Calculated properties

| compound | space group | system | method | result |
|---|---|---|---|---|
| Li3 S2 Sb1 Se2 | Fmm2 | - | hybrid DFT (HSE06) | Γ-point frequency of the computational cell's topmost phonon branch 379.3 cm^-1; enthalpy of mixing ΔH$_{mix}$ from the I$\bar{4}$2m end members Li$_3$SbS$_4$ and Li$_3$SbSe$_4$ 3.436 meV atom⁻¹ |
| MnCd$_3$Se$_4$ (manganese cadmium selenide) | P$\bar{4}$2m | lattice fixed to that of MnHg$_3$Se$_4$ | MACE-MPA-0 (machine-learned potential) | Γ-point frequency of the computational cell's topmost phonon branch 209.9 cm^-1 |
| LuFBr2 | Immm | - | r2SCAN+D3(BJ) | Γ-point frequency of the computational cell's topmost phonon branch 523.0 cm^-1 |
| Al1 Be1 In1 S2 Se2 | C2 | - | DFT (r2SCAN) | Γ-point frequency of the computational cell's topmost phonon branch 520.1 cm^-1; enthalpy of mixing ΔH$_{mix}$ from the I$\bar{4}$ end members BeInAlSe$_4$ and BeInAlS$_4$ 4.829 meV atom⁻¹ |
| In3GaN3Sb | Cm | - | SevenNet-0 (machine-learned potential) | Γ-point frequency of the computational cell's topmost phonon branch 516.5 cm^-1 |
| LiNbO3-type ZnGeO$_3$ | - | - | hybrid DFT (HSE06) | Γ-point frequency of the computational cell's topmost phonon branch 767.9 cm^-1 |
| Sc2O2IBr | C2/m | - | r2SCAN+D3(BJ) | Γ-point frequency of the computational cell's topmost phonon branch 593.6 cm^-1 |
| Ba2 Ga4 Se7 Te1 | Pm | - | hybrid DFT (HSE06) | Γ-point frequency of the computational cell's topmost phonon branch 288.3 cm^-1; enthalpy of mixing ΔH$_{mix}$ from the Cccm end members BaGa$_2$Te$_4$ and BaGa$_2$Se$_4$ 7.129 meV atom⁻¹ |